Simulation summary

Sr2YCu3O6 (P4/mmm), (101) surface, 10.7 Å film; MACE-MPA-0 (machine-learned potential); specific surface energy 0.79 J m-2
Ni2Cu7 (P-31m, #162), (10-10) surface, film thickness 3.7 Å; r2SCAN; specific surface energy 2.03 J m-2
Pb3SnSSe3 (Cm), (010) surface, 10.6 Å film; PBEsol; specific surface energy 0.44 J m-2
Ti2ZnN (Cmcm), (001) surface, 6.2 Å film; rVV10 (remark: doubtful: it includes the strain energy of another functional's geometry); specific surface energy 1.81 J m-2
In2S3 (Fddd), (010) surface, 8.0 Å film; PBEsol; specific surface energy 0.33 J m-2
ThAu2In (Fm-3m, #225), (110) surface, film thickness 5.0 Å; r²SCAN+SOC (remark: doubtful: it includes the strain energy of another functional's geometry); specific surface energy 1.02 J m-2
Zr2NiCu (P21/m, #11), (010) surface, film thickness 4.1 Å; PBEsol; specific surface energy 1.92 J m-2
Ge3Si2C (P3m1, #156), (11-20) surface, film thickness 7.4 Å; PET-OMAD-S (machine-learned potential); specific surface energy 0.96 J m-2